First-principles data

GGA-PBEsol predicts that the (110) surface of AgCu4 (I4/mmm) (7.5 Å film) (remark: doubtful) has a density of states within about 0.2 eV of the Fermi level of 0.347 states/eV per atom.
GGA-PBEsol gives the (100) surface plane of CaPdAuGa2 (P4/nmm, No. 129) (film thickness 8.4 Å) (remark: doubtful) a density of states within about 0.2 eV of the Fermi level of 0.645 states/eV per atom.
GGA-PBEsol predicts that the (110) surface plane of Sc4FeGa (C2/c, No. 15) (film thickness 12.5 Å) has a work function of 3.54 eV.
PET-OMat-S (machine-learned potential) gives La2RhSe (R-3m) a shear modulus (Hill average) of 25.85 GPa, a Young's modulus (Hill average) of 68.03 GPa, an elastic constant C11 of 93.35 GPa, an elastic constant C12 of 36.55 GPa, an elastic constant C13 of 47.86 GPa and an elastic constant C33 of 106.5 GPa.
r²SCAN gives the (010) surface plane of OI-HfO2 (film thickness 10.0 Å) an electron affinity of 3.07 eV. When HfO2 (phase not stated) is measured, the electron affinity is 2.5 eV.
r²SCAN gives the (11-20) surface plane of Zr2TiVC4 (R3m, No. 160) (film thickness 7.9 Å) a mean distance to the nearest neighbour of 2.104 Å, a distance between the film's outermost nuclei of 6.537 Å and a shortest distance between two atoms of 1.923 Å.
SevenNet-l3i5 (machine-learned potential) gives the (001) surface plane of Ir4Al (I4/m, No. 87) (film thickness 9.6 Å) a surface energy of 2.43 J/m².
HSE gives the neutral oxygen vacancy in KHO (P21/c, No. 14) (vs. pure elements, 24 atoms/cell) a formation energy of 3.76 eV.
SevenNet-0+D3(BJ) (machine-learned potential) gives CsKLiAlH6 (F-43m) a bulk modulus of 21 GPa.
r²SCAN+D3(BJ)-ATM predicts that neutral interstitial calcium in Cs2CaH4 (I4/mmm, No. 139) (35-atom simulation cell) (remark: doubtful: the moment doesn't fit the electron count, so bands are partly filled on this k-mesh) has a calculated widest gap near the Fermi level of 3.209 eV and a calculated gap between filled and empty levels of 0.000 eV.
rMS-RPBEl gives the (101) surface of Mn2Al (I4/mmm) (10.5 Å film) (remark: doubtful) a work function of 3.85 eV.
r²SCAN predicts that a neutral tellurium-on-selenium antisite (site 2 of 2) in a sheet of Mo4S5Se2Te (36-atom simulation cell) (remark: doubtful) has an ionization energy of 5.41 eV.